DFT results

Q: What does HSE06 on r²SCAN geometries give for Si-site Fe impurity at the 90-degree Shockley partial dislocation in Si (Fd-3m) (Burgers vector 1/6⟨112⟩, line along ⟨110⟩, glide plane (111), core structure: glide set, with the single-period reconstruction, one defect per 15.4 Å of line) (remark: the same calculation in r2SCAN missed its lab check)?
A: The dislocation binding energy for a Fermi level 0.1 eV above the valence band maximum, positive if attractive is 1.46 eV and the dislocation binding energy for a Fermi level 0.98 eV above the valence band maximum, positive if attractive is 1.20 eV.

Q: What does r2SCAN meta-GGA give for Ni on Ga's site at the As core of the 30° Shockley partial in GaAs (F-43m) (Burgers vector 1/6⟨112⟩, line along ⟨110⟩, glide plane (111), core structure: glide set, with its core atoms paired along the line, one defect per 16.0 Å of line) (remark: this method missed its lab check in Si; includes the potential of a charged line, which depends on the cell)?
A: The dislocation binding energy of the defect with charge -1, positive if attractive is 0.61 eV.